Calculated properties

According to LDA, the (110) surface of Mg3Zn2Sn (P4/mmm) (4.7 Å film) has a work function of 3.91 eV.
At the r²SCAN level, the (10-10) surface of Pt2PdSn6 (P-3m1) (3.9 Å film) shows a work function of 4.60 eV.
According to r2SCAN+SOC, the (10-10) surface of Ca6AuSb2 (P-62m) (14.2 Å film) has a work function of 2.68 eV.
At the HSE06 level, a (110) slab of tetragonal V2CoPd (P4/mmm) (5.5 Å film) shows a work function of 4.36 eV.
Experimentally, Ag (phase not stated) has a work function of 4.26 eV (polycrystal, not well substantiated, photoelectric). According to HSE03, a (11-20) slab of 4H hexagonal Ag (7.2 Å film) (remark: doubtful) has a work function of 4.05 eV.
According to r²SCAN, the (11-20) surface of TiVN (P3m1) (7.2 Å film) (remark: doubtful) has a work function of 3.25 eV.
According to r2SCAN+rVV10, the (100) surface of LaNi4In6 (I-42m) (10.0 Å film) has a work function of 4.28 eV.
According to HISS, a (110)-oriented film of Ir2ZnAl (about 13 Å thick) has a work function of 4.95 eV.